DFT results

When the reaction HfCp(NMe2)3 → C11H22HfN3* + H* (by C-H scission; HfCp(NMe2)3 = (cyclopentadienyl)tris(dimethylamido)hafnium) at a full inhibitor layer of benzenethiol (bound by PhSH → C6H5S* + ½ H2; 2.0 per nm²), less one molecule per cell, on clean (110) surface of tungsten (cell footprint 1.48 nm², gas pressure set to 10 Pa) is calculated with transition-state theory on optB88-vdW//r2SCAN+rVV10 (remark: not checked against measurements; with estimated vibrations), the Arrhenius activation energy of the reaction from the adsorbed state at 250 °C is 0.46 eV, the log10 of the rate constant from the adsorbed state in s⁻¹ at 250 °C is 8.7, the base-10 logarithm of the reverse rate coefficient in s⁻¹ at 250 °C is 1.9 and the log10 γ (γ = reaction probability per collision) at 250 °C is 0.0.

We ran transition-state theory on r2SCAN+rVV10 on the reaction Hf(MeCp)2Me(OMe) → C14H19HfO* + H* (by C-H scission; Hf(MeCp)2Me(OMe) = methoxo(methyl)bis(methylcyclopentadienyl)hafnium) on clean (0001) surface of ruthenium (cell footprint 1.01 nm², gas pressure set to 10 Pa) (remark: this method missed its lab check on sticking probabilities; crowded by its periodic images; other bonds change too; the adsorbed molecule has a nearly broken bond) and found that its Arrhenius activation energy of the reaction from the adsorbed state at 250 °C is 0.07 eV, its log10 of the frequency factor for reaction of the adsorbed molecule in s⁻¹ at 250 °C is 13.2 and its log10 of the rate constant from the adsorbed state in s⁻¹ at 250 °C is 12.6.

When the reaction Si-H* + Ru(tmm)(CO)3 → Si-Ru(CO)3(tmm·H)* (Ru(tmm)(CO)3 = tricarbonyl(trimethylenemethane)ruthenium) on Si(110), with one H on each top Si atom (1.25 nm² cell, gas at 10 Pa) is calculated with transition-state theory on r2SCAN+rVV10 (remark: this method missed its lab check on sticking probabilities; from a constrained structure, not a true saddle; with estimated vibrations), the Arrhenius activation energy of the reaction from the adsorbed state at 250 °C is 1.58 eV, the log10 of the frequency factor for reaction of the adsorbed molecule in s⁻¹ at 250 °C is 13.1, the log10 of the rate constant from the adsorbed state in s⁻¹ at 250 °C is -2.1, the base-10 logarithm of the reverse rate coefficient in s⁻¹ at 250 °C is 3.0 and the lg(rf / s⁻¹) per site, reverse reaction excluded, T = 250 °C is -12.1.

We ran transition-state theory on optB88-vdW//r2SCAN+rVV10 on the reaction Hacac → acac* + H* (by O-H scission, with the H going to the surface's N; Hacac = acetylacetone (enol)) on bare cubic TaN(100), distorted (cell footprint 1.54 nm², gas pressure set to 10 Pa) (remark: r2SCAN+rVV10 missed its lab check on sticking probabilities; a lower path may exist; a structure isn't fully relaxed; its electronic state is in doubt; the ideal slab's distortion is peculiar to this cell) and found that its Arrhenius activation energy of the reaction from the adsorbed state at 250 °C is 1.25 eV, its log10 of the rate constant from the adsorbed state in s⁻¹ at 250 °C is 1.1, its base-10 logarithm of the reverse rate coefficient in s⁻¹ at 250 °C is 0.4 and its lg(rf / s⁻¹) per site, reverse reaction excluded, T = 250 °C is 1.1.

We ran transition-state theory on r2SCAN+rVV10 on the reaction O-H* + Ru(tmm)(CO)3 → O-Ru(CO)3(tmm·H)* (Ru(tmm)(CO)3 = tricarbonyl(trimethylenemethane)ruthenium) at a full inhibitor layer of bis(dimethylamino)dimethylsilane (bound by SiMe2(NMe2)2 + H* → SiC4H12N* + C2H7N; 2.0 per nm²) on amorphous MoO3 slab with a surface OH density of 4.1 per nm², modeling the native oxide on molybdenum (cell footprint 1.46 nm², gas pressure set to 10 Pa) (remark: not checked against measurements; a structure isn't fully relaxed; from a constrained structure, not a true saddle; one patch of a glass that a learned potential made; with estimated vibrations) and found that its Arrhenius activation energy of the reaction from the adsorbed state at 250 °C is 1.49 eV, its log10 of the frequency factor for reaction of the adsorbed molecule in s⁻¹ at 250 °C is 13.2, its log10 of the rate constant from the adsorbed state in s⁻¹ at 250 °C is -1.2, its base-10 logarithm of the reverse rate coefficient in s⁻¹ at 250 °C is 3.3 and its lg(rf / s⁻¹) per site, reverse reaction excluded, T = 250 °C is -10.3.

When the reaction CCTBA → Co2(CO)5(C6H10)* + CO (CCTBA = dicobalt hexacarbonyl tert-butylacetylene) at a full inhibitor layer of (dimethylamino)trimethylsilane (bound by SiMe3(NMe2) + H* → SiC3H9* + C2H7N; 0.7 per nm²) on methylated amorphous SiO2 with 2.8 Si-CH3/nm² and 1.4 OH/nm² (model of SiOCH) (cell footprint 1.45 nm², gas pressure set to 10 Pa) is calculated with transition-state theory on HSE06-D3(BJ)//r2SCAN+rVV10 (remark: not checked against measurements; its electronic state is in doubt; one patch of a glass that a learned potential made; the slab may have a lower form; with estimated vibrations), the Arrhenius activation energy of the reaction from the adsorbed state at 250 °C is 2.24 eV, the log10 of the rate constant from the adsorbed state in s⁻¹ at 250 °C is -10.2, the base-10 logarithm of the reverse rate coefficient in s⁻¹ at 250 °C is 3.2 and the log10 γ (γ = reaction probability per collision) at 250 °C is -22.1.

When the reaction N-H* + Y(MeCp)3 → N-Y(MeCp)2* + MeCpH (Y(MeCp)3 = tris(methylcyclopentadienyl)yttrium) on amorphous Si3N4 with surface densities of 4.3 NH2 and 4.3 NH per nm² (cell footprint 1.16 nm², gas pressure set to 10 Pa) is calculated with transition-state theory on ωB97M-V//r2SCAN+rVV10 (remark: r2SCAN+rVV10 missed its lab check on sticking probabilities; its edge-sharing tetrahedra may be unusually reactive; one patch of a glass that a learned potential made; the reference surface relaxed to a lower form; the slab has a lower form), the Arrhenius activation energy of the reaction from the adsorbed state at 250 °C is 1.31 eV, the log10 of the rate constant from the adsorbed state in s⁻¹ at 250 °C is 0.4, the base-10 logarithm of the reverse rate coefficient in s⁻¹ at 250 °C is 6.0 and the log10 γ (γ = reaction probability per collision) at 250 °C is -4.3.

We ran transition-state theory on rev-vdW-DF2//r2SCAN+rVV10 on the reaction Hf(NMe2)4 → C8H23HfN4* + H* (by C-H scission; Hf(NMe2)4 = tetrakis(dimethylamido)hafnium) at a full inhibitor layer of (dimethylamino)trimethylsilane (bound by SiMe3(NMe2) → SiC5H14N* + ½ H2; 1.9 per nm²) on clean (111) surface of iridium (cell footprint 1.59 nm², gas pressure set to 10 Pa) (remark: not checked against measurements; with estimated vibrations) and found that its Arrhenius activation energy of the reaction from the adsorbed state at 250 °C is 1.13 eV, its log10 of the rate constant from the adsorbed state in s⁻¹ at 250 °C is -3.2, its base-10 logarithm of the reverse rate coefficient in s⁻¹ at 250 °C is 8.9 and its log10 γ (γ = reaction probability per collision) at 250 °C is -16.5.

When the reaction Mo(CO)6 → Mo(CO)5* + CO* at a full inhibitor layer of pyridine (bound by pyridine → C5H4N* + ½ H2; 4.5 per nm²) on pristine TiN(100) (cell footprint 1.78 nm², gas pressure set to 10 Pa) is calculated with transition-state theory on r2SCAN+rVV10 (remark: not checked against measurements; from a constrained structure, not a true saddle; its electronic state is in doubt; the inhibitors move aside, over an unknown barrier; with estimated vibrations), the Arrhenius activation energy of the reaction from the adsorbed state at 250 °C is 4.22 eV, the log10 of the frequency factor for reaction of the adsorbed molecule in s⁻¹ at 250 °C is 10.6 and the log10 of the rate constant from the adsorbed state in s⁻¹ at 250 °C is -30.0.

When the reaction SiH2(NEt2)2 → C8H21N2Si* + H* (by C-H scission; SiH2(NEt2)2 = bis(diethylamino)silane) at a full inhibitor layer of butanethiol (bound by BuSH → C4H9S* + ½ H2; 6.1 per nm²), less one molecule per cell, on clean (111) surface of copper (cell footprint 1.48 nm², gas pressure set to 10 Pa) is calculated with transition-state theory on r2SCAN+rVV10 (remark: not checked against measurements; an unconfirmed saddle; with estimated vibrations), the Arrhenius activation energy of the reaction from the adsorbed state at 250 °C is 2.05 eV, the log10 of the frequency factor for reaction of the adsorbed molecule in s⁻¹ at 250 °C is 12.2, the log10 of the rate constant from the adsorbed state in s⁻¹ at 250 °C is -7.5, the base-10 logarithm of the reverse rate coefficient in s⁻¹ at 250 °C is 8.6 and the log10 γ (γ = reaction probability per collision) at 250 °C is -21.0.

When the reaction O-H* + Mo(PhEt)2 → O-Mo(PhEt)(PhEt·H)* (Mo(PhEt)2 = bis(ethylbenzene)molybdenum) on amorphous Si2N2O (1.7 NH2/nm², 3.4 OH/nm², 3.4 NH/nm²) (cell footprint 1.18 nm², gas pressure set to 10 Pa) is calculated with transition-state theory on optB88-vdW//r2SCAN+rVV10 (remark: r2SCAN+rVV10 missed its lab check on sticking probabilities; a higher saddle may lie on the way; a lower path may exist; an unconfirmed saddle; from a constrained structure, not a true saddle; its edge-sharing tetrahedra may be unusually reactive; one patch of a glass that a learned potential made; the slab has a lower form), the Arrhenius activation energy of the reaction from the adsorbed state at 250 °C is 1.21 eV, the log10 of the rate constant from the adsorbed state in s⁻¹ at 250 °C is 0.2, the base-10 logarithm of the reverse rate coefficient in s⁻¹ at 250 °C is 7.2 and the lg(rf / s⁻¹) per site, reverse reaction excluded, T = 250 °C is -4.0.

When the reaction [C6H5O3P]H* + HfCl4 → [C6H5O3P]HfCl3* + HCl at a full inhibitor layer of phenylphosphonic acid (bound by PhPO3H2 + OH* → PC6H5O3* + H* + H2O; 3.3 per nm²), less one molecule per cell, on amorphous HfO2 film surface with an areal OH density of 6.7/nm² (cell footprint 1.19 nm², gas pressure set to 10 Pa) is calculated with transition-state theory on HSE06-D3(BJ)//r2SCAN+rVV10 (remark: not checked against measurements; one patch of a glass that a learned potential made; with estimated vibrations), the Arrhenius activation energy of the reaction from the adsorbed state at 250 °C is 0.62 eV, the log10 of the rate constant from the adsorbed state in s⁻¹ at 250 °C is 7.1, the base-10 logarithm of the reverse rate coefficient in s⁻¹ at 250 °C is 10.0 and the log10 γ (γ = reaction probability per collision) at 250 °C is 0.0.

When the reaction O-H* + HfCl4 → O-HfCl3* + HCl at a full inhibitor layer of acetylacetone (enol) (bound by Hacac + OH* → C5H7O2* + H2O; 2.8 per nm²), less one molecule per cell, on Cu native-oxide surrogate, Cu2O(100) with 5.6 bridging OH per square nanometer (cell footprint 1.43 nm², gas pressure set to 10 Pa) is calculated with transition-state theory on r2SCAN+rVV10 (remark: not checked against measurements; the inhibitors move aside, over an unknown barrier; with estimated vibrations), the Arrhenius activation energy of the reaction from the adsorbed state at 250 °C is 1.11 eV, the log10 of the frequency factor for reaction of the adsorbed molecule in s⁻¹ at 250 °C is 13.1, the log10 of the rate constant from the adsorbed state in s⁻¹ at 250 °C is 2.4, the base-10 logarithm of the reverse rate coefficient in s⁻¹ at 250 °C is 11.6 and the log10 γ (γ = reaction probability per collision) at 250 °C is 0.0.

When the reaction Ru(PhEt)* + H2 → Ru(H2)* + PhEt (with the co-reactant's H-H bond parted) on AlN(0001), with NH2 on three in four of the top Al atoms and NH3 on the rest, carrying the product of Ru(PhEt)(Et-chd) → Ru(PhEt)* + Et-chd (1.00 nm² cell, gas at 10 Pa) is calculated with transition-state theory on r2SCAN+rVV10 (remark: not checked against measurements; a higher saddle may lie on the way; a lower path may exist; includes a rearrangement of the surface; the polar slab has an unscreened field; the precursor's own reaction is doubtful), the Arrhenius activation energy of the reaction from the adsorbed state at 250 °C is 0.93 eV, the log10 of the frequency factor for reaction of the adsorbed molecule in s⁻¹ at 250 °C is 11.5 and the log10 of the rate constant from the adsorbed state in s⁻¹ at 250 °C is 2.5.

When the reaction [C6H12BO2]* + MoO2Cl2 → Cl* + [C6H12BO2]MoO2Cl* at a full inhibitor layer of pinacolborane (bound by HBpin → BC6H12O2* + ½ H2; 2.6 per nm²) on clean (110) surface of molybdenum (cell footprint 1.54 nm², gas pressure set to 10 Pa) is calculated with transition-state theory on optB88-vdW//r2SCAN+rVV10 (remark: not checked against measurements; from a constrained structure, not a true saddle; its electronic state is in doubt; the adsorbed precursor is ionized, so this holds only at about one per cell; the top may be a constrained point on the way into the layer; with estimated vibrations), the Arrhenius activation energy of the reaction from the adsorbed state at 400 °C is 1.42 eV and the log10 of the rate constant from the adsorbed state in s⁻¹ at 400 °C is 1.6.

We ran transition-state theory on r2SCAN+rVV10 on the reaction C6H11O* + H2 → C6H12O + H* at a full inhibitor layer of 3-hexyne (bound by hexyne + H* → C6H11*; 2.7 per nm²) on amorphous WO3 with 4.1 OH per nm² (a model of tungsten's native oxide) (1.46 nm² cell, gas at 10 Pa) (remark: this method missed its lab check on layers' densities and losses; one patch of a glass that a learned potential made) and found that its Arrhenius activation energy of the reaction from the adsorbed state at 250 °C is 2.31 eV, its log10 of the frequency factor for reaction of the adsorbed molecule in s⁻¹ at 250 °C is 11.1, its log10 of the rate constant from the adsorbed state in s⁻¹ at 250 °C is -11.2, its base-10 logarithm of the reverse rate coefficient in s⁻¹ at 250 °C is 1.9 and its log10 γ (γ = reaction probability per collision) at 250 °C is -24.8.

We ran transition-state theory on optB88-vdW//r2SCAN+rVV10 on the reaction O-H* + Hf(NMe2)4 → O-Hf(NMe2)3* + HNMe2 (Hf(NMe2)4 = tetrakis(dimethylamido)hafnium) at a full inhibitor layer of bis(dimethylamino)dimethylsilane (bound by SiMe2(NMe2)2 + H* → SiC4H12N* + C2H7N; 1.9 per nm²) on disordered RuO2 layer on Ru(0001), with 3.8 OH per nm² (a model of ruthenium's native oxide) (1.57 nm² cell, gas at 10 Pa) (remark: not checked against measurements; from a constrained structure, not a true saddle; its electronic state is in doubt; one patch of a glass that a learned potential made; the top may be a constrained point on the way into the layer; with estimated vibrations) and found that its Arrhenius activation energy of the reaction from the adsorbed state at 250 °C is 0.94 eV, its log10 of the rate constant from the adsorbed state in s⁻¹ at 250 °C is 4.1, its base-10 logarithm of the reverse rate coefficient in s⁻¹ at 250 °C is 3.6 and its log10 γ (γ = reaction probability per collision) at 250 °C is -8.3.

When the reaction O-H* + Hf(NMe2)4 → O-Hf(NMe2)3* + HNMe2 (Hf(NMe2)4 = tetrakis(dimethylamido)hafnium) at a full inhibitor layer of aniline (bound by aniline + OH* → C6H6N* + H2O; 4.9 per nm²) on (0001) facet of wurtzite-type ZnO bearing 5.6 bridging hydroxyl (OH) groups per square nanometer (cell footprint 1.44 nm², gas pressure set to 10 Pa) is calculated with transition-state theory on optB88-vdW//r2SCAN+rVV10 (remark: not checked against measurements; from a constrained structure, not a true saddle; the polar slab has an unscreened field; with estimated vibrations), the Arrhenius activation energy of the reaction from the adsorbed state at 250 °C is 6.89 eV, the log10 of the rate constant from the adsorbed state in s⁻¹ at 250 °C is -58.8 and the log10 γ (γ = reaction probability per collision) at 250 °C is -70.5.

We ran transition-state theory on r2SCAN+rVV10 on the reaction Si-H* + MoO2Cl2 → Si-(MoO2Cl2·H)* on (2×1)-reconstructed Si0.5Ge0.5(100) with each dimer atom capped by one H (cell footprint 1.22 nm², gas pressure set to 10 Pa) (remark: this method missed its lab check on sticking probabilities; one random arrangement of the alloy; with estimated vibrations) and found that its Arrhenius activation energy of the reaction from the adsorbed state at 250 °C is 0.64 eV, its log10 of the frequency factor for reaction of the adsorbed molecule in s⁻¹ at 250 °C is 12.2, its log10 of the rate constant from the adsorbed state in s⁻¹ at 250 °C is 6.0, its base-10 logarithm of the reverse rate coefficient in s⁻¹ at 250 °C is 4.7 and its lg(rf / s⁻¹) per site, reverse reaction excluded, T = 250 °C is -2.9.

When the reaction Ru(dmbd)(CO)3 → RuC9H10O3* (in which its C bonds to the surface's O; Ru(dmbd)(CO)3 = tricarbonyl(2,3-dimethylbutadiene)ruthenium) on amorphous Al2O3 with no terminating surface groups (cell footprint 1.11 nm², gas pressure set to 10 Pa) is calculated with transition-state theory on r2SCAN+rVV10 (remark: this method missed its lab check on sticking probabilities; one patch of a glass that a learned potential made), the Arrhenius activation energy of the reaction from the adsorbed state at 250 °C is 0.47 eV, the log10 of the frequency factor for reaction of the adsorbed molecule in s⁻¹ at 250 °C is 13.0, the log10 of the rate constant from the adsorbed state in s⁻¹ at 250 °C is 8.5, the base-10 logarithm of the reverse rate coefficient in s⁻¹ at 250 °C is 7.9 and the lg(rf / s⁻¹) per site, reverse reaction excluded, T = 250 °C is 3.9.

We ran transition-state theory on optB88-vdW//r2SCAN+rVV10 on the reaction [C4H9S]* + Ru(EtCp)2 → EtCp* + [C4H9S]Ru(EtCp) (Ru(EtCp)2 = bis(ethylcyclopentadienyl)ruthenium) at a full inhibitor layer of butanethiol (bound by BuSH + OH* → C4H9S* + H2O; 5.8 per nm²) on hexagonal La2O3(0001) surface with a hydroxyl density of 10.0 OH/nm² (cell footprint 1.20 nm², gas pressure set to 10 Pa) (remark: not checked against measurements; crowded by its periodic images; from a constrained structure, not a true saddle; the slab has a lower form; the surface has many forms, and lower ones may exist; with estimated vibrations) and found that its Arrhenius activation energy of the reaction from the adsorbed state at 250 °C is 10.66 eV and its log10 of the rate constant from the adsorbed state in s⁻¹ at 250 °C is -89.9.

When the reaction MoO2Cl2 → MoO2Cl* + Cl* at a full inhibitor layer of aniline (bound by aniline + OH* → C6H6N* + H2O; 3.6 per nm²), less one molecule per cell, on wurtzite CoO(0001) with 5.7 bridging OH per nm² (a model of cobalt's native oxide) (1.40 nm² cell, gas at 10 Pa) is calculated with transition-state theory on optB88-vdW//r2SCAN+rVV10 (remark: not checked against measurements; from a constrained structure, not a true saddle; its electronic state is in doubt; the constraint may raise the top; this method nearly closes the oxide's gap; with estimated vibrations), the Arrhenius activation energy of the reaction from the adsorbed state at 400 °C is 0.21 eV, the log10 of the rate constant from the adsorbed state in s⁻¹ at 400 °C is 11.6 and the log10 γ (γ = reaction probability per collision) at 400 °C is 0.0.

We ran transition-state theory on r2SCAN+rVV10 on the reaction HfCp(OMe)3 → C8H13HfO3* + H* (by C-H scission; HfCp(OMe)3 = (cyclopentadienyl)trimethoxohafnium) on bare (001) face of TiSi2 in the C54 structure (Strukturbericht notation) (cell footprint 1.57 nm², gas pressure set to 10 Pa) (remark: this method missed its lab check on sticking probabilities; other bonds change too; the slab has a lower form) and found that its Arrhenius activation energy of the reaction from the adsorbed state at 250 °C is 0.84 eV, its log10 of the frequency factor for reaction of the adsorbed molecule in s⁻¹ at 250 °C is 13.2, its log10 of the rate constant from the adsorbed state in s⁻¹ at 250 °C is 5.1, its base-10 logarithm of the reverse rate coefficient in s⁻¹ at 250 °C is 7.3 and its log10 γ (γ = reaction probability per collision) at 250 °C is 0.0.

When the reaction O-H* + Ru(tmm)(CO)3 → O-Ru(CO)3(tmm·H)* (Ru(tmm)(CO)3 = tricarbonyl(trimethylenemethane)ruthenium) at a full inhibitor layer of (dimethylamino)trimethylsilane (bound by SiMe3(NMe2) + H* → SiC3H9* + C2H7N; 2.3 per nm²), less one molecule per cell, on hydroxylated rutile SnO2(110) with terminal and bridging OH at 4.7 and 4.7 per nm² respectively (cell footprint 1.29 nm², gas pressure set to 10 Pa) is calculated with transition-state theory on HSE06-D3(BJ)//r2SCAN+rVV10 (remark: not checked against measurements; sensitive to the slab's thickness; with estimated vibrations), the Arrhenius activation energy of the reaction from the adsorbed state at 250 °C is 1.33 eV, the log10 of the rate constant from the adsorbed state in s⁻¹ at 250 °C is -0.1, the base-10 logarithm of the reverse rate coefficient in s⁻¹ at 250 °C is 2.2 and the lg(rf / s⁻¹) per site, reverse reaction excluded, T = 250 °C is -7.2.